Computed values

hydroxylated monoclinic ZrO2(-111), with 4.5 bridging OH per nm², intact adsorbed AlEt3, coverage 0.75 per nm²
functional: r²SCAN on r²SCAN+rVV10 geometries
remark: a bond of the surface opens
vacuum level (VL) shift due to the adsorbate, referenced to the adsorbate-free surface: 0.47 eV

bare Ti(0001) slab, surface Ti atom (bonded to 9 Ti, and to Cl of the adsorbate; 0.1 Å below the adsorbate-free surface's top heavy atom; one of 4 alike) beside reacted HfCl4 (split into Cl2Hf (on Ti) and 2 × Cl (on Ti)), coverage 0.84 per nm²
functional: r²SCAN ΔSCF on r²SCAN+rVV10 geometries
remark: its lab check passed, but had no case like this; other products may be lower
Ti 2p3/2 BE (vs. E$_{F}$, one-point calibration to experiment): 453.72 eV
Ti 2p3/2 BE shift from the substrate signal: -0.01 eV
initial-state contribution to the substrate-referenced titanium 2p3/2 binding-energy shift: 0.15 eV
screening component of the substrate-referenced titanium 2p3/2 binding-energy shift: -0.16 eV